Calculated properties

B20 ruthenium monosilicide, Pt_Ru center, substituted fraction x = 1/16 / r2SCAN meta-GGA / lattice constant a: 4.717 Å / mean distance from the doped site to its 13 nearest neighbours: 2.726 Å / change in volume per atom: 0.571 %
Zr4S5SeTe2 in Pm / r2SCAN+D3(BJ) / lattice constant a: 9.056 Å / lattice constant b: 3.764 Å / lattice constant c: 9.077 Å / density: 4.615 g/cm³ / mean distance to the nearest neighbour: 2.610 Å / β of the conventional cell: 91.89 °
GeSiC3 in Cm, B_C center (site 6 of 6), substituted fraction x = 1/18 / r2SCAN meta-GGA / lattice constant a: 10.34 Å / lattice constant b: 2.893 Å / lattice constant c: 7.648 Å / mean distance from the doped site to its 3 nearest neighbours: 1.742 Å / change in volume per atom: 1.188 %
Ca2Ru3O8 in P1, Ir substituting for Ru (site 2 of 3), 1 in 6 / r2SCAN meta-GGA / lattice constant a: 4.979 Å / lattice constant b: 6.238 Å / lattice constant c: 6.318 Å / mean distance from the doped site to its 6 nearest neighbours: 2.006 Å / change in volume per atom: 0.366 %
EuHfS3 in Pnma / DFT (PBEsol) / lattice constant a: 7.044 Å / lattice constant b: 9.509 Å / lattice constant c: 6.451 Å / density: 6.558 g/cm³ / mean distance to the nearest neighbour: 2.575 Å / shortest distance between two atoms: 2.496 Å
Ti5Ta3C4 in R3m / r2SCAN meta-GGA / lattice constant a: 6.105 Å / lattice constant c: 14.99 Å
calcium hexafluoroplumbate(IV) in Fm-3m, In_Pb center, substituted fraction x = 1/4 / r2SCAN meta-GGA / lattice constant a: 8.625 Å / mean distance from the doped site to its 6 nearest neighbours: 2.072 Å / change in volume per atom: 0.129 %
TiNbCo6 in P-6m2, Sn_Nb center, substituted fraction x = 1/6 / r2SCAN meta-GGA / lattice constant a: 5.094 Å / lattice constant c: 4.089 Å / mean distance from the doped site to its 12 nearest neighbours: 2.577 Å / change in volume per atom: 0.516 %
Cu2ZnSnS2Te2 in Fmm2 / r2SCAN meta-GGA / lattice constant a: 8.077 Å / lattice constant b: 8.234 Å / lattice constant c: 11.55 Å / density: 5.449 g/cm³ / mean distance to the nearest neighbour: 2.418 Å / mean distance from S to its 4 nearest neighbours: 2.388 Å
Y3NbFe8 in Cm / r2SCAN meta-GGA / lattice constant a: 8.881 Å / lattice constant b: 5.128 Å / lattice constant c: 8.871 Å
Zn3Ga2Si3N8 in Cmm2, In_Zn center (4-fold site), substituted fraction x = 1/6 / r2SCAN meta-GGA / lattice constant a: 6.245 Å / lattice constant b: 6.217 Å / lattice constant c: 9.023 Å / mean distance from the doped site to its 4 nearest neighbours: 2.126 Å / change in volume per atom: 2.134 %
Ti2Rh3Cu in P-3m1 / r2SCAN meta-GGA / lattice constant a: 4.282 Å / lattice constant c: 10.52 Å